Calculated properties

crystal & case & functional & remark & result \\
\hline
zinc on the Ru sublattice at the Σ3 (112)[1-10] symmetric tilt grain boundary in RuAl with the CsCl structure & areal solute density 1.15 atoms/nm² & LAK + Landauer transport & the same calculation in r2SCAN missed its lab check on pure metals' clean boundaries; may not be converged & increase in resistance-area product over the clean boundary 0.176 fΩ m²; specific resistance (resistance × area) 0.873 fΩ m²; average electron reflection coefficient 54.3 %; Landauer conductance per unit area 0.6227 ×10¹⁵ S/m² \\
interstitial F at the (10 -6 -4 1)/(8 -6 -2 -9) asymmetric grain boundary (70°) of hcp Ru & 79 sites prescreened with a machine-learned potential, this one at rank 3 from the most stable, 0.99 solute atoms per square nanometre & LAK + Landauer transport & the same calculation in r2SCAN missed its lab check on pure metals' clean boundaries & increase in resistance-area product over the clean boundary 0.023 fΩ m²; specific resistance (resistance × area) 0.788 fΩ m²; mean electron reflection probability for incidence from the (10 -6 -4 1) grain 52.6 %; mean electron reflection probability for incidence from the (8 -6 -2 -9) grain 58.3 %; Landauer conductance per unit area 0.7038 ×10¹⁵ S/m² \\
Ti at the Σ3 (112)[1-10] symmetric tilt grain boundary (coherent twin) in bcc Mo & sitting substitutionally on Mo positions, solute excess counted as 1.37 solute atoms per nm² & r²SCAN + Landauer transport & this method missed its lab check on pure metals' clean boundaries; the solute hardly binds there; the solute's site lies off the boundary plane; may not be converged & increase in resistance-area product over the clean boundary 0.052 fΩ m²; specific resistance (resistance × area) 0.713 fΩ m²; average electron reflection coefficient 46.1 %; Landauer conductance per unit area 0.6467 ×10¹⁵ S/m² \\
Ti at the fcc Cu Σ13(510)[001] STGB & sitting substitutionally on Cu positions, solute excess counted as 3.07 solute atoms per nm² & LAK + Landauer transport & the same calculation in r2SCAN missed its lab check on pure metals' clean boundaries; may not be converged & increase in resistance-area product over the clean boundary 0.22 fΩ m²; specific resistance (resistance × area) 0.335 fΩ m²; average electron reflection coefficient 27.4 %; Landauer conductance per unit area 0.8176 ×10¹⁵ S/m² \\
Cl at the asymmetric 52.2° grain boundary (3 -4 0)/(2 -11 10) (Σ75) in fcc Rh & lowest arrangement found, 3.69 solute atoms per nm² & r²SCAN + Landauer transport & this method missed its lab check on pure metals' clean boundaries; the solute changed the boundary's structure & increase in resistance-area product over the clean boundary 0.103 fΩ m²; specific resistance (resistance × area) 0.517 fΩ m²; mean electron reflection probability for incidence from the (3 -4 0) grain 54.9 %; mean electron reflection probability for incidence from the (2 -11 10) grain 54.4 %; Landauer conductance per unit area 1.056 ×10¹⁵ S/m² \\
Ti at the Σ11 (113) symmetric tilt boundary about [1-10] in fcc Ir & sitting substitutionally on Ir positions, solute excess counted as 2.72 solute atoms per nm² & LAK + Landauer transport & the same calculation in r2SCAN missed its lab check on pure metals' clean boundaries; the solute hardly binds there; the solute's site lies off the boundary plane; may not be converged & increase in resistance-area product over the clean boundary 0.193 fΩ m²; specific resistance (resistance × area) 0.491 fΩ m²; average electron reflection coefficient 49.7 %; Landauer conductance per unit area 1.010 ×10¹⁵ S/m² \\
Si substituting for Cu at the (211) twin boundary in θ-CuAl2 & areal solute density 2.71 atoms/nm² & PBEsol + Landauer transport & the same calculation in r2SCAN missed its lab check on pure metals' clean boundaries; may include another fault beside the boundary; may not be converged & increase in resistance-area product over the clean boundary 0.1 fΩ m²; specific resistance (resistance × area) 0.967 fΩ m²; average electron reflection coefficient 48.8 %; Landauer conductance per unit area 0.5049 ×10¹⁵ S/m² \\
substitutional W on the Ni site at the Σ5(310)[001] symmetric tilt grain boundary of CsCl-type NiAl & areal solute density 1.29 atoms/nm² & PBEsol + Landauer transport & the same calculation in r2SCAN missed its lab check on pure metals' clean boundaries; may not be converged & increase in resistance-area product over the clean boundary 0.314 fΩ m²; specific resistance (resistance × area) 0.870 fΩ m²; average electron reflection coefficient 46.7 %; Landauer conductance per unit area 0.5366 ×10¹⁵ S/m² \\
S_Co substitution at the Σ11 (113)[1-10] STGB in CaF2-type CoSi2 & areal solute density 1.07 atoms/nm² & PBEsol + Landauer transport & the same calculation in r2SCAN missed its lab check on pure metals' clean boundaries; may not be converged & increase in resistance-area product over the clean boundary 0.16 fΩ m²; specific resistance (resistance × area) 2.04 fΩ m²; average electron reflection coefficient 62.3 %; Landauer conductance per unit area 0.3059 ×10¹⁵ S/m² \\